DFT results

Within G0W0 with the Bethe-Salpeter equation (from r²SCAN), orthorhombic Cs₂HfO₃ in Cmcm is found to have a computed optical gap by G0W0 and the Bethe-Salpeter equation of 5.37 eV, an energy of the lowest direct exciton by G0W0 and the Bethe-Salpeter equation of 5.39 eV and a computed binding energy of the exciton that the optical gap counts of 0.84 eV.